| compound | symmetry | system | method | remark | result |
|---|---|---|---|---|---|
| amorphous In-Ga-Zn oxide (In:Ga:Zn = 1:3:2) | - | O atom (neighbours Ga at 1.83 Å (which has 4 O), Zn at 1.89 Å (4 O), Zn at 1.91 Å (4 O); 2.87 Å from the defect) at an O vacancy (charge +1; the missing O was bonded to 2 Ga and 2 Zn; nearest metals Zn at 1.4 Å, Ga at 1.8 Å, Zn at 2.3 Å, Ga at 2.3 Å and Ga at 3.4 Å) | r2SCAN | a learned potential made the glass; this form is never the stable one in HSE06 | s contribution to the local spin moment in the PAW sphere 0.004 electrons; p-projected spin density integrated over the atomic PAW sphere 0.062 electrons |
| a free-standing (0001) film of 8 cation layers cut from α (corundum, R-3c) Al2O3 | - | indexed on a 4.8 × 4.8 × 13.0 Å cell, with 1 HF taken up on each face per 20 Å² cell | r2SCAN on r2SCAN+rVV10 geometries | not checked against measurements; sensitive to the arrangement of H | size of the vacuum-level shift from one face to the other 0.00 eV |
| zinc-blende AlP | F-43m | S on P's site, charge +1, no free-carrier scattering, 1e20 defects/cm³ | r2SCAN + T-matrix and Boltzmann transport | this method missed its lab check on dopants that give free carriers; the defect's scattering is probably a little low | phonon thermal conductivity at 200 K 170 W/(m K); phonon thermal conductivity at 400 K 68.8 W/(m K); phonon thermal conductivity at 600 K 42.2 W/(m K) |
| aqueous cleavage of the Si-Si bond of SiH(OH)-SiH2 in the ring SiH(OH)(SiH2)4 (a cluster model of amorphous silicon) by HF | - | 3 additional explicit water molecules, 1 M etchant, associative mechanism | PBE0-D3(BJ)/SMD//B3LYP-D4 | this method missed its lab check; in ωB97M-V/SMD it lies below a neighboring minimum, so is no barrier from that side | ΔG(separated reactants → H-transfer TS3) at 25 °C 52.2 kJ mol⁻¹ |
| zinc-blende InP | F-43m | C on P's site next to S on P's site, charge 0, Cs symmetry | HSE06 at r2SCAN's lattice | - | mean C–In distance over 4 neighbors of the defect C atom in a 64-site cell with one k-point 2.225 Å |
| surface reaction SiF₂I₂* → SiF₂I* + I* on the Si-terminated IrSi(011) surface (axes b < a < c) | - | - | rev-vdW-DF2 | this method missed its lab check | reaction barrier measured from the adsorbed reactant 0.12 eV; transition-state level on the energy profile, with the gas-phase reactant as zero -0.50 eV |
| the aqueous cleavage of the Si-Sn bond of SiF3-SnH3 (a cluster model of SiGeSn) by F⁻ | - | 3 further explicit waters, etchant at 1 mol/L, associative path | LC-ωPBE-D3(BJ)/SMD//B3LYP-D4 | this method missed its lab check; rough, as its top isn't a saddle | Δ‡G at 25 °C (greatest increase from the reactants or any preceding local minimum) 31.7 kJ mol⁻¹; decadic logarithm of the Eyring–Polanyi rate per bond in s⁻¹ at 25 °C with etchant at 1 mol dm⁻³ 7.2 |
| amorphous ternary oxide containing indium and gallium in a mole ratio of 1 to 1 | - | O atom (bonded to 2 In and 1 Ga at 1.87 to 2.21 Å), pristine, quenched model 1 | r2SCAN | such values missed their lab check; a learned potential made the glass | nuclear quadrupole coupling constant C_Q of ¹⁷O 3.82 MHz; asymmetry ηQ of the quadrupole coupling tensor 0.24 |
| bare Mo(110) surface | - | (diisopropylamino)silane adsorbed on a full inhibitor layer of butanethiol (bound by BuSH → C4H9S* + ½ H2; 5.9 per nm²), cell footprint 1.54 nm², gas pressure set to 10 Pa | transition-state theory on optB88-vdW//r2SCAN+rVV10 | not checked against measurements; with estimated vibrations | log10 of the equilibrium fractional coverage by the intact molecule at 250 °C, ignoring reactions -9.0 |
| the reaction SiCl3N(C(CH3)(NCH3))(CH3)* → SiCl2N(C(CH3)(NCH3))(CH3)* + Cl* on Ni/Si-terminated NiSi(111) | - | - | optB88-vdW//rev-vdW-DF2 | the same calculation in rev-vdW-DF2 missed its lab check | transition-state level on the energy profile, with the gas-phase reactant as zero -0.55 eV |
| amorphous InGaZnO_x (In/Ga/Zn molar ratio 3/1/2) | - | H atom (neighbours Zn at 1.71 Å (which has 3 O), In at 2.07 Å (5 O); nearest O at 2.64 and 2.65 Å) at an O vacancy holding one H (charge +1; as H on metal; the missing O was bonded to 2 In, 1 Ga and 1 Zn; nearest metals Zn at 2.0 Å, In at 2.1 Å, Ga at 2.3 Å, In at 2.5 Å and Zn at 3.2 Å) | LAK on r2SCAN geometries | such values missed their lab check, which had only other elements; a learned potential made the glass | ²H quadrupolar coupling constant (C_Q) 0.033 MHz; asymmetry ηQ of the quadrupole coupling tensor 0.68 |
| zinc-blende GaAs | F-43m | Si on As's site, charge -1, no free-carrier scattering | PBEsol (partly with r2SCAN force constants) + T-matrix and Boltzmann transport | the same calculation in r2SCAN missed its lab check on dopants that give free carriers; the defect's scattering is probably a little low | kL (300 K, defect conc. 1e17 cm⁻³) 35.9 W/(m K); κph (T = 300 K, n_def = 1 × 10¹⁸ cm⁻³) 35.9 W/(m K); phononic thermal conductivity at 300 K with 1 × 10¹⁹ defects per cubic centimetre 35.3 W/(m K); 300 K lattice thermal conductivity at a defect density of 1E20 cm-3 31.2 W/(m K); lattice part of the thermal conductivity at 300 K with 1 × 10²¹ defects per cm³ 18.8 W/(m K) |